NiPt2O6 (space group P-31m) was studied in r2SCAN+U, where its dω_max/dP equals 4.7 cm-1/GPa, its Grüneisen parameter of the highest-frequency mode equals 1.11, its minimum mode Grüneisen parameter for frequencies at or above 50 cm-1 equals 0.12 and its K0 equals 156 GPa.
trigonal ordered PtSe1.5S0.5 (space group P-3m1, No. 164) (at 600 kelvin) was studied in r2SCAN+rVV10, where its median vg of heat-carrying phonons along the direction of lowest κ equals 0.68 km/s and its τ_median of heat carriers along the axis of smallest κ equals 28 ps.